First-principles data

Task: estimate the HSE result for BaCaMnCoO5 (I4/mmm) (-1% uniaxial strain along [001]).
Answer: maximum local spin moment 3.458 μB

Task: estimate the mBJ result for cubic perovskite NiAgF3.
Answer: maximum local spin moment 1.834 μB

Q: What does r²SCAN give for rutile nickel(II) fluoride (#136)?
A: The maximum local spin moment is 1.739 μB.
Measurements on it find an ordered moment of 2 μB (rutile, for Ni).

Task: estimate the HSE result for NbMo2CrN2 (P4mm) (remark: doubtful).
Answer: maximum local spin moment 2.609 μB